HSE06 hybrid DFT gives orthorhombic Ba-Sr-Sn compound Ba3SrSn2 (space group #72) a calculated band gap of 0.4 eV.

r²SCAN+U gives LiMn(AsO4)(CO3) (space group P21) a calculated band gap of 2.1 eV.

HSE06 hybrid DFT predicts that half-Heusler ScPtSb has a calculated band gap of 0.9 eV.

HSE06 hybrid DFT gives rhombohedral Rb2UTe3O12 (space group #166) a calculated band gap of 0.0 eV.

HSE06 hybrid DFT predicts that Cs2AgAuCl6 (space group Fm-3m) has a calculated band gap of 0.0 eV.

r2SCAN meta-GGA gives monoclinic Li2Pt3S4 (lithium platinum sulfide) (space group #14) a calculated band gap of 1.2 eV.

HSE06 hybrid DFT predicts that Tl4Mg3MnF12 (space group Im-3m) has a calculated band gap of 4.9 eV.

HSE06 hybrid DFT predicts that rhombohedral PbRe2O6 (lead rhenium oxide) (space group #166) has a calculated band gap of 0.0 eV.

HSE06 hybrid DFT gives triclinic Ca4Zn3FeSi8O24 (space group #1) a calculated band gap of 3.5 eV.

HSE06 hybrid DFT predicts that monoclinic La2CoGeO6 (space group #14) has a calculated band gap of 4.4 eV.

r2SCAN meta-GGA predicts that orthorhombic Rb-K-Cd-Sn compound RbKCdSn (space group #38) has a calculated band gap of 0.2 eV.

HSE06 hybrid DFT predicts that trigonal KCaHoBr6 (potassium calcium holmium bromide) (space group #163) (remark: 4f levels left out) has a calculated band gap of 5.8 eV.